Compound & Space group & System & Functional & Remark & Result \\
\hline
HfZrTi2NbN5 & Imm2, no. 44 & +1% uniaxial strain along [010] & DFT-PBEsol & - & near-Fermi-level density of states (DOS, window half-width ≈ 0.2 eV) 0.401 states/eV per atom; elastic strain energy 1.792 meV per atom; uniaxial normal stress (compression negative) 5.736 GPa \\
gold bismuth hydride (AuBiH4) & Cmmm, no. 65 & at 3 GPa & DFT (LDA) & - & near-Fermi-level density of states (DOS, window half-width ≈ 0.2 eV) 0.247 states/eV per atom \\
Pt-Cd-Ga compound Pt3Cd3Ga2 & Pmm2, no. 25 & - & SCAN & doubtful & near-Fermi-level density of states (DOS, window half-width ≈ 0.2 eV) 0.294 states/eV per atom \\
hcp gold & P63/mmc, no. 194 & +0.8% biaxial strain in the (11-20) plane & DFT-r2SCAN & doubtful & near-Fermi-level density of states (DOS, window half-width ≈ 0.2 eV) 0.287 states/eV per atom \\